Si–C scission (cluster: SiF$_{3}$-CH$_{3}$, model for: low-k OSG, etchant: aq. OH⁻), explicit solvation by 2 further H2O, 1 mol dm⁻³ etchant, by an associative mechanism; LC-ωPBE-D3(BJ)/SMD//B3LYP-D4 (remark: this method missed its lab check); free energy of the pre-reaction complex with respect to the isolated reactants at 25 °C: 35.2 kJ mol⁻¹; free energy of TS1 (Si–O formation with H transfer) relative to the isolated reactants at 25 °C: 38.7 kJ mol⁻¹; relative Gibbs energy of the intermediate adduct (25 °C, separated reactants taken as zero): -54.4 kJ mol⁻¹; Gibbs energy of the second transition state relative to the separated reactants (Si-O forms, Si-C breaks and H transfer, 25 °C): 85.7 kJ/mol; ΔG of the product complex vs. separated reactants (25 °C): -153.5 kJ mol⁻¹
Hf-N scission by HF at an oxidized Hf nitride surface (aqueous, cluster model Hf(OH)$_{3}$-NH$_{2}$), with 3 extra explicit water molecules and 1 M etchant, route where the new group first attaches to the metal; ωB97M-V/SMD//B3LYP-D4 (remark: this method missed its lab check; includes the metal's uptake of water; the metal may hold too few waters); free energy of the pre-reaction complex with respect to the isolated reactants at 25 °C: -137.9 kJ mol⁻¹; G$_{rel}$ of the 1st TS (forming Hf–F bond, 25 °C, zero at separated reactants): -98.7 kJ mol⁻¹; relative free energy of the pre-cleavage intermediate carrying a new non-aqua ligand on the metal (25 °C, sum of isolated reactants set to zero): -177.5 kJ mol⁻¹; ΔG‡(TS2) with respect to the separated reactants for Hf–N bond scission at 25 °C: -118.9 kJ mol⁻¹; ΔG of the product complex vs. separated reactants (25 °C): -169.2 kJ mol⁻¹
reaction In(OH)$_{2}$(H$_{2}$O)-AsH$_{2}$ + CH3COOH (aq, In-As cleavage, InAs cluster model), with 3 extra explicit water molecules and 1 M etchant, route where the new group first attaches to the metal; PBE0-D3(BJ)/SMD//B3LYP-D4 (remark: this method missed its lab check; includes the metal's uptake of water; the metal may hold too few waters); free energy of the pre-reaction complex with respect to the isolated reactants at 25 °C: -25.7 kJ mol⁻¹; G$_{rel}$ of the 1st TS (forming In–O bond, 25 °C, zero at separated reactants): -9.0 kJ mol⁻¹; free energy of intermediate 1 (bond not yet cleaved, new ligand other than water bound to the metal) at 25 °C with respect to the separated reactants: -35.7 kJ mol⁻¹; ΔG(TS2, In–O formation + H transfer) vs. separated reactants at 25 °C: 47.4 kJ mol⁻¹; Gibbs free energy of the second intermediate (bond intact, new non-water ligand on the metal) relative to the separated reactants at 25 °C: 10.6 kJ mol⁻¹; free energy of the third transition state (In-O bond breaking) with respect to the isolated reactants at 25 °C: 41.4 kJ mol⁻¹
the aqueous cleavage of the Sn-O bond of Sn(OH)3-OSn(OH)3 (a cluster model of SnO2) by HF, 3 further explicit waters, etchant at 1 mol/L, a path on which the metal first binds the new group; LC-ωPBE-D3(BJ)/SMD//B3LYP-D4 (remark: this method missed its lab check; includes the metal's uptake of water; the metal may hold too few waters; forms with a further bridge, which can be much lower, were left out); free energy of the pre-reaction complex with respect to the isolated reactants at 25 °C: -72.0 kJ mol⁻¹; relative Gibbs free energy of TS1 (Sn-F bond forming and 2 H transfers, 25 °C, separated reactants set to zero): -52.2 kJ mol⁻¹; relative free energy of the pre-cleavage intermediate carrying a new non-aqua ligand on the metal (25 °C, sum of isolated reactants set to zero): -110.7 kJ mol⁻¹; ΔG‡(TS2) with respect to the separated reactants for Sn–O bond scission at 25 °C: -61.8 kJ mol⁻¹; ΔG of the product complex vs. separated reactants (25 °C): -82.2 kJ mol⁻¹
aqueous cleavage of the Ge-Ge bond of Ge(OGeH3)3-GeH3 (a cluster model of germanium under its native oxide) by water, associative pathway in pure water, 3 extra explicit H2O; ωB97M-V/C-PCM//B3LYP-D4 (remark: this method missed its lab check); free energy of the pre-reaction complex with respect to the isolated reactants at 25 °C: 30.3 kJ mol⁻¹; relative Gibbs energy of intermediate 1 (adduct, 25 °C, separated reactants = 0): 95.5 kJ mol⁻¹; ΔG‡ of TS2 (Ge–Ge scission, 25 °C) measured from the separated reactants: 167.6 kJ mol⁻¹; G(INT2) − G(separated reactants) at 25 °C (bond broken, new group on the center): 158.5 kJ mol⁻¹; ΔG(separated reactants → TS3) at 25 °C with 2 H transfers in TS3: 157.4 kJ mol⁻¹; ΔG of the product complex vs. separated reactants (25 °C): 18.5 kJ mol⁻¹
aqueous Si-N acid hydrolysis of Si(OH)$_{2}$F-NHSiH$_{3}$ (SiN cluster model) with H$_{3}$O⁺, explicit solvation by 3 further H2O, 1 mol dm⁻³ etchant, by an associative mechanism; PBE0-D3(BJ)/SMD//B3LYP-D4 (remark: this method missed its lab check); free energy of the pre-reaction complex with respect to the isolated reactants at 25 °C: 29.1 kJ mol⁻¹; G$_{rel}$ of the 1st TS (forming Si–O bond, 25 °C, zero at separated reactants): 51.1 kJ mol⁻¹; relative Gibbs energy of intermediate 1 (adduct, 25 °C, separated reactants = 0): 24.0 kJ mol⁻¹; Gibbs energy ΔG of transition state 2 (transfer of hydrogen) relative to the infinitely separated reactants at 25 °C: 19.5 kJ mol⁻¹; ΔG of the second intermediate vs. separated reactants (adduct, 25 °C): 13.7 kJ mol⁻¹; free energy of the third transition state (Si-N bond breaking) with respect to the isolated reactants at 25 °C: 33.2 kJ mol⁻¹
the aqueous cleavage of the Si-N bond of SiF3-NHSiH3 (a cluster model of silicon nitride) by H3PO4, 3 further explicit waters, etchant at 1 mol/L, associative path; ωB97M-V/C-PCM//B3LYP-D4 (remark: this method missed its lab check); free energy of the pre-reaction complex with respect to the isolated reactants at 25 °C: 26.6 kJ mol⁻¹; G$_{rel}$ of the 1st TS (forming Si–O bond, 25 °C, zero at separated reactants): 34.5 kJ mol⁻¹; relative Gibbs energy of intermediate 1 (adduct, 25 °C, separated reactants = 0): 20.2 kJ mol⁻¹; Gibbs energy ΔG of transition state 2 (transfer of hydrogen) relative to the infinitely separated reactants at 25 °C: 28.4 kJ mol⁻¹; ΔG of the second intermediate vs. separated reactants (adduct, 25 °C): -13.4 kJ mol⁻¹; free energy of the Si–O bond-forming transition state TS3 relative to the isolated reactants at 25 °C: 6.4 kJ mol⁻¹
the aqueous cleavage of the Si-N bond of Si(NH2)2-NH in the ring Si(NH2)2NH(SiH2NH)2 (a cluster model of silicon nitride) by HF, 3 further explicit waters, etchant at 1 mol/L, associative path; ωB97M-V/C-PCM//B3LYP-D4 (remark: this method missed its lab check); free energy of the pre-reaction complex with respect to the isolated reactants at 25 °C: 6.4 kJ mol⁻¹; G$_{rel}$ of the 1st TS (forming Si–F bond, 25 °C, zero at separated reactants): 26.4 kJ mol⁻¹; relative Gibbs energy of intermediate 1 (adduct, 25 °C, separated reactants = 0): -21.0 kJ mol⁻¹; ΔG of the second intermediate vs. separated reactants (adduct, 25 °C): 23.1 kJ mol⁻¹; ΔG(separated reactants → H-transfer TS3) at 25 °C: 22.8 kJ mol⁻¹; G$_{rel}$ of the 3rd intermediate (adduct, T = 25 °C, zero at isolated reactants): -0.7 kJ mol⁻¹
the aqueous oxidation of the Si-H bond of SiH(SiH3)2-H (a cluster model of silicon) by H2O2 with H3O⁺, 3 further explicit waters, etchant at 1 mol/L, its parts already together, one-step oxidation; LC-ωPBE-D3(BJ)/SMD//B3LYP-D4 (remark: this method missed its lab check); free energy of the pre-reaction complex with respect to the isolated reactants at 25 °C: 16.9 kJ mol⁻¹; transition-state free energy at 25 °C referenced to infinitely separated reactants (Si–O and H–O bonds formed, Si–H and O–O bonds broken, 2 H transferred): 164.5 kJ mol⁻¹; ΔG of the product complex vs. separated reactants (25 °C): -393.7 kJ mol⁻¹
aqueous-phase Si–C bond cleavage by H2O in Si(OH)$_{3}$-C(SiH$_{3}$)$_{3}$ (SiC or SiCO cluster model), 3 additional explicit water molecules, pure water, direct pathway without an adduct; LC-ωPBE-D3(BJ)/SMD//B3LYP-D4 (remark: this method missed its lab check); free energy of the pre-reaction complex with respect to the isolated reactants at 25 °C: 9.7 kJ mol⁻¹; Gibbs energy of the transition state relative to the separated reactants (Si-O forms, Si-C breaks and 4 H transfers, 25 °C): 135.2 kJ/mol; ΔG of the product complex vs. separated reactants (25 °C): -49.7 kJ mol⁻¹
Ge–H bond oxidation by peracetic acid (PAA) in water for the Ge(SiH$_{3}$)$_{2}$(OH)-H cluster model of SiGe, oxidation by a one-step mechanism, 1 mol dm⁻³ etchant, 3 explicit water molecules added; r2SCAN-D4/SMD//B3LYP-D4 (remark: this method missed its lab check); free energy of the pre-reaction complex with respect to the isolated reactants at 25 °C: 20.1 kJ mol⁻¹; transition-state free energy at 25 °C referenced to infinitely separated reactants (Ge–O and H–O bonds formed, Ge–H and O–O bonds broken, 2 H transferred): 60.5 kJ mol⁻¹; ΔG of the product complex vs. separated reactants (25 °C): -359.8 kJ mol⁻¹
Si-O bond cleavage in Si(OH)$_{3}$-OH by HF$_{2}$⁻ in aqueous solution, no further explicit waters, etchant at 1 mol/L, associative path; PBE0-D3(BJ)/SMD//B3LYP-D4 (remark: this method missed its lab check; with so few waters the separated reactants lie too high, so the etchant seems too reactive); free energy of the pre-reaction complex with respect to the isolated reactants at 25 °C: -9.3 kJ mol⁻¹; G$_{rel}$ of the 1st TS (forming Si–F bond, 25 °C, zero at separated reactants): 35.4 kJ mol⁻¹; relative Gibbs energy of the intermediate adduct (25 °C, separated reactants taken as zero): 15.6 kJ mol⁻¹; ΔG(TS2, Si–O cleavage + H transfer) vs. separated reactants at 25 °C: 25.2 kJ mol⁻¹; ΔG of the product complex vs. separated reactants (25 °C): -20.3 kJ mol⁻¹
Si–N scission reaction between F⁻ and a water-solvated silicon nitride cluster (SiF$_{3}$-NHSiH$_{3}$), 1 further explicit water, etchant at 1 mol/L, associative path; ωB97M-V/SMD//B3LYP-D4 (remark: this method missed its lab check; with so few waters the separated reactants lie too high, so the etchant seems too reactive); free energy of the pre-reaction complex with respect to the isolated reactants at 25 °C: 1.8 kJ mol⁻¹; G$_{rel}$ of the 1st TS (forming Si–F bond, 25 °C, zero at separated reactants): 6.9 kJ mol⁻¹; relative Gibbs energy of intermediate 1 (adduct, 25 °C, separated reactants = 0): -76.4 kJ mol⁻¹; ΔG(TS2, Si–O formation + H transfer) vs. separated reactants at 25 °C: -5.9 kJ mol⁻¹; ΔG of the second intermediate vs. separated reactants (adduct, 25 °C): -87.7 kJ mol⁻¹; free energy of the third transition state (Si-N bond breaking) with respect to the isolated reactants at 25 °C: -70.7 kJ mol⁻¹
the aqueous cleavage of the Ge-Ge bond of Ge(OH)3-GeH3 (a cluster model of germanium) by HF, 3 further explicit waters, etchant at 1 mol/L, associative path; r2SCAN-D4/SMD//B3LYP-D4 (remark: this method missed its lab check); free energy of the pre-reaction complex with respect to the isolated reactants at 25 °C: 15.4 kJ mol⁻¹; relative Gibbs energy of intermediate 1 (adduct, 25 °C, separated reactants = 0): 37.5 kJ mol⁻¹; G(INT2) − G(separated reactants) at 25 °C (bond broken, new group on the center): 143.1 kJ mol⁻¹; ΔG of the product complex vs. separated reactants (25 °C): 19.5 kJ mol⁻¹
the aqueous cleavage of the Si-O bond of Si(OH)3-OSiH3 (a cluster model of SiO2) by HF2⁻ with NH4⁺, 3 further explicit waters, etchant at 1 mol/L, its parts already together, associative path; r2SCAN-D4/SMD//B3LYP-D4 (remark: this method missed its lab check); free energy of the pre-reaction complex with respect to the isolated reactants at 25 °C: 1.9 kJ mol⁻¹; G$_{rel}$ of the 1st TS (forming Si–F bond, 25 °C, zero at separated reactants): 42.8 kJ mol⁻¹; relative Gibbs energy of intermediate 1 (adduct, 25 °C, separated reactants = 0): 28.8 kJ mol⁻¹; ΔG of the second intermediate vs. separated reactants (adduct, 25 °C): 30.3 kJ mol⁻¹; free energy of the third transition state (Si-O bond breaking) with respect to the isolated reactants at 25 °C: 35.3 kJ mol⁻¹; ΔG of the product complex vs. separated reactants (25 °C): 2.2 kJ mol⁻¹
aqueous cleavage of the Si-H bond of Si-H on the dimer of a nine-atom cage cut from Si(100) and capped with H (a cluster model of silicon) by HF2⁻, explicit solvation by 3 further H2O, 1 mol dm⁻³ etchant, by an associative mechanism; ωB97M-V/C-PCM//B3LYP-D4 (remark: this method missed its lab check); free energy of the pre-reaction complex with respect to the isolated reactants at 25 °C: 38.0 kJ mol⁻¹; G$_{rel}$ of the 1st TS (forming Si–F bond, 25 °C, zero at separated reactants): 87.1 kJ mol⁻¹; relative Gibbs energy of the intermediate adduct (25 °C, separated reactants taken as zero): 61.1 kJ mol⁻¹; ΔG(TS2, Si–H cleavage + H transfer) vs. separated reactants at 25 °C: 117.4 kJ mol⁻¹; ΔG of the product complex vs. separated reactants (25 °C): -21.1 kJ mol⁻¹